First-principles data

DFT (PBEsol) gives half-Heusler TiPtGe in F-43m (+1% uniaxial strain along [111]) a cell volume per atom of 17.3 Å³/atom.
PET-OMat-S (machine-learned potential) predicts that rhombohedral TaLaBa₂O₆ in R-3 (-1% biaxial strain parallel to (0001)) has a cell volume per atom of 16.4 Å³/atom.
DFT (PBEsol) predicts that Cs3K2AuSb2 in R-3m has a cell volume per atom of 39.6 Å³/atom.
GAM predicts that Na2InNbO4 in I-42m (remark: doubtful: it relaxed to a cell whose proportions differ from the given one's by over 8%) has a cell volume per atom of 18.1 Å³/atom.
DFT (PBEsol) predicts that rhombohedral YLaSeP in R3m has a cell volume per atom of 24.7 Å³/atom.
DFT (PBEsol) predicts that Cs6OTe2 in P-3m1 has a cell volume per atom of 40.9 Å³/atom.
r2SCAN50+SOC gives Li3AgCl4 in R3m a cell volume per atom of 21.7 Å³/atom.
PET-OMat-S (machine-learned potential) gives monoclinic ordered Sn₀.₁Si₀.₃Ge₀.₆ in Cm (at 2 gigapascals) a cell volume per atom of 23.1 Å³/atom.